Simulation summary

SiHCl₂ on the Si-terminated tetragonal MoSi₂(112) surface at an initial I coverage of 5.6 atoms/nm², slab cell with a surface area of 1.24 nm² by rev-vdW-DF2 (remark: the surface itself rearranges; the layer rearranges into a higher form than its reference, and a lower one may exist; the search may have missed a lower arrangement of the layer) → shortest Si(adsorbate)–Si(surface) bond length 2.37 angstrom, Cl–Si bond distance in the adsorbate 2.08 angstrom, Si–H bond distance in the adsorbate 1.49 angstrom
SiH₃ adsorbate on RuSi(110) in the CsCl structure, terminated by both Ru and Si, carrying 8.2 preadsorbed Cl per nm², slab cell with a surface area of 0.97 nm² by rev-vdW-DF2 (remark: the surface itself rearranges; the layer has a lower arrangement that the search missed; the search may have missed a lower arrangement of the layer) → shortest Si(adsorbate)–Si(surface) bond length 2.30 angstrom, closest Si(ads)–Ru(surf) contact 2.44 angstrom, closest H(ads)–Ru(surf) contact 1.69 angstrom, largest Si-H bond length inside the adsorbate 1.73 angstrom